Task: estimate the DFT-r2SCAN result for InGa₃Al₈As₁₂ (space group Cm).
Answer: volume 23.3 Å³/atom

Q: What does DFT-r2SCAN give for AgAlGeO₄ (space group I4̄)?
A: The lattice constant a is 5.059 Å and the lattice constant c is 7.826 Å.

Q: What does DFT-r2SCAN give for carbon replacing oxygen (4-fold site) in BaNb₄O₆ (space group Cmmm) (1 out of 18)?
A: The lattice constant a is 5.946 Å, the lattice constant b is 5.942 Å, the lattice constant c is 8.208 Å, the mean distance from the doped site to its 4 nearest neighbours is 2.074 Å and the change in volume per atom is 0.426 %.

Task: estimate the DFT-PBEsol result for a neutral Sr vacancy (4-fold site) in Sr3Ta2O8 (space group R-3m) (52-atom cell) (remark: doubtful: the cell's symmetry or starting geometry may have kept it from a lower structure).
Answer: largest spin moment on one atom 0.337 μB

Task: estimate the DFT-r2SCAN result for selenium replacing arsenic (next to 1 Al and 3 In) in In₂Al₃As₂Sb₃ (space group Cm) (1 out of 6).
Answer: lattice constant a 7.597 Å, lattice constant b 4.370 Å, lattice constant c 17.92 Å, mean distance from the doped site to its 4 nearest neighbours 2.704 Å and change in volume per atom 1.476 %

Q: What does rev-vdW-DF2 give for the (100) surface of Ag2F5 (space group C2/c) (13.5 Å film)?
A: The work function is 7.33 eV.

Q: What does DFT-HSE06 give for BaAgCuSeS (space group C2/m)?
A: The volume is 23.5 Å³/atom.

Q: What does DFT-HSE06 give for In substituting for Al in YAlGeO5 (space group Pbam) (1 in 4) (remark: doubtful: it includes the strain energy of another functional's geometry)?
A: The substitution energy is 5.34 eV.

Q: What does DFT-HSE06 give for nitrogen replacing oxygen (site 7 of 8) in Hf₂ZrTiO₈ (space group Pm) (dopant: N, 12.5%)?
A: The calculated widest gap near the Fermi level is 1.496 eV, the net spin moment of the cell is 1 μB and the largest spin moment on one atom is 0.558 μB.

Task: estimate the N12 result for a freestanding sheet of In₄Se₃S (space group Pm) (2L) (remark: doubtful).
Answer: electron affinity 4.47 eV

Q: What does HSEsol+SOC give for the (11-20) surface of SrNiH6 (space group R-3m) (11.6 Å film)?
A: The calculated smallest direct gap is 2.810 eV.

Q: What does DFT-HSE06 give for K₄IrO₄ (space group C2/m)?
A: The lattice constant a is 9.231 Å, the lattice constant b is 6.337 Å and the lattice constant c is 6.217 Å.

Q: What does DFT-r2SCAN give for W₂Rh₃Zn (space group P4/mmm)?
A: The lattice constant a is 2.784 Å and the lattice constant c is 11.00 Å.

Q: What does r2SCAN+rVV10 give for neutral molybdenum on the tellurium site in TaMoS₃Te (space group Imm2) (cell size N_atoms = 24)?
A: The mean outward shift of the defect site's first shell of neighbours is -0.199 Å.

Q: What does DFT-r2SCAN give for Y₆Cu₂ZnAg₃ (space group I4mm)?
A: The bulk modulus is 71 GPa.

Task: estimate the MACE-MPA-0 (machine-learned potential) result for potassium replacing lanthanum in La₂Zn₃GaGe₄ (space group C222) (1 out of 6).
Answer: substitution energy 1.40 eV